{"compound": "cadmium diarsenide", "space_group": "I4_122", "system": "chromium replacing cadmium, 1/16 substitution", "method": "DD-RSH-CAM", "theoretical widest gap near the Fermi level [eV]": 0.761, "theoretical gap between filled and empty levels [eV]": 0.761, "net spin moment of the cell [μB]": 4, "largest spin moment on one atom [μB]": 3.816, "observed": "undoped CdAs2 (I4122): band gap = 1.0 eV (approximate value, crystalline)"}
{"compound": "Co3Ni3In2", "space_group": "Amm2", "system": "neutral indium vacancy (site 1 of 2), 32-atom supercell", "method": "DFT (r2SCAN)", "mean outward shift of the defect site's first shell of neighbours [Å]": -0.104, "largest shift of a host atom [Å]": 0.157}
{"compound": "α-PbO2-type tin dioxide (110)", "space_group": "Pbcn", "system": "11.0 Å slab", "method": "BEEF-vdW", "remark": "doubtful: it includes the strain energy of another functional's geometry", "surface energy [J/m²]": 1.38}
{"compound": "YSi3", "space_group": "I4/mmm", "system": "molybdenum replacing yttrium (site 2 of 2), 6.25% Mo-doped", "method": "optB88-vdW", "density of states within about 0.4 eV of the Fermi level [states/eV per atom]": 0.367}
{"compound": "CsIn3", "space_group": "F222", "system": "Ga substituting for In (6-fold site), 1 in 18", "method": "r²SCAN+rVV10", "substitution energy [eV]": 0.24}
{"compound": "FGT", "space_group": "P6_3/mmc", "system": "neutral iron vacancy (10-fold site), 36-atom supercell", "method": "HSE03", "net spin moment of the cell [μB]": 45.1, "largest spin moment on one atom [μB]": 3.178}
{"compound": "ordered CaMg0.5Zn1.5", "space_group": "R-3m", "method": "DFT (r2SCAN)", "density of states within about 0.4 eV of the Fermi level [states/eV per atom]": 0.548}
{"compound": "zinc-blende ZnTe", "system": "hafnium replacing zinc, 25% Hf-doped", "method": "DFT (PBEsol)", "remark": "doubtful: the moment doesn't fit the electron count, so bands are partly filled on this k-mesh", "net spin moment of the cell [μB]": 1.531, "largest spin moment on one atom [μB]": 0.621}